Calculated properties

1. pyrite-type ruthenium diselenide, neutral ruthenium on the selenium site, 24 atoms per supercell: LAK net spin moment of the cell 2 μB, largest spin moment on one atom 1.435 μB
2. O8 P1 V1 Y2 in I4̄m2, no. 119, fluorine atom occupying an oxygen lattice site (next to 1 P), 1 in every 24 substituted: r2SCAN+D3(BJ)-ATM net spin moment of the cell 1 μB, largest spin moment on one atom 0.674 μB
3. Be1 Cd3 O4 in Pmn2₁, no. 31, copper atom occupying a cadmium lattice site (site 2 of 2), 1 in every 12 substituted: MS-B86bl net spin moment of the cell 1 μB, largest spin moment on one atom 0.657 μB
4. MgZnSSe in Cm, P substituting for Se (next to 4 Zn), 11.1% P: HSE (remark: doubtful) net spin moment of the cell 1 μB
5. Al2 P4 Sr3 in C2/c, no. 15, titanium atom occupying an aluminum lattice site, 12.5% Ti doping: HLE17 net spin moment of the cell 1 μB, largest spin moment on one atom 0.945 μB
6. Cr1 Se4 Te2 W2 in P3m1, no. 156, nitrogen atom occupying a selenium lattice site (site 1 of 4), 1 in every 16 substituted: SCAN (remark: doubtful: the moment doesn't fit the electron count, so bands are partly filled on this k-mesh) net spin moment of the cell 10.62 μB, largest spin moment on one atom 3.113 μB
7. Co1 O8 Sr4 Ti1 in Cmmm, no. 65, neutral missing oxygen atom (next to 1 Co), 28 atoms per supercell: r2SCAN+rVV10 (remark: doubtful: the run may have ended in a false, metastable or unconverged electronic or spin state) net spin moment of the cell 8 μB, largest spin moment on one atom 2.980 μB
8. orthorhombic yttrium monoaluminate, germanium atom occupying an aluminum lattice site, 1 in every 8 substituted: TASK net spin moment of the cell 1 μB, largest spin moment on one atom 0.477 μB
9. Bi2 Cl7 Tl1 in P1̄, no. 2, neutral missing thallium atom, 40 atoms per supercell: GGA-PBEsol net spin moment of the cell 1 μB, largest spin moment on one atom 0.252 μB
10. germanous oxide, aluminum atom occupying a germanium lattice site in a sheet, 12.5% Al doping: r²SCAN net spin moment of the cell 1 μB, largest spin moment on one atom 0.096 μB
11. Cd1 Cu2 Sn1 Te4 in I4̄2m, no. 121, nickel atom occupying a copper lattice site, 1 in every 8 substituted: GGA-PBEsol (remark: doubtful) net spin moment of the cell 0.241 μB, largest spin moment on one atom 0.126 μB
12. Al1 B1 Ba1 F2 O3 in P6₃/m, no. 176, neutral aluminum on the barium site, 48 atoms per supercell: r2SCAN+D4 net spin moment of the cell 1 μB, largest spin moment on one atom 0.159 μB